According to HSE12, Zr6NiIn2 in P-62m, No. 189 has an average DOS within approximately ±0.4 eV of the Fermi level of 0.745 states/eV per atom.
At the DFT-PBEsol level, Y2La2ON3 in Pm, No. 6 (remark: without LO-TO splitting) shows a highest optical phonon frequency at Γ of 494 cm⁻¹.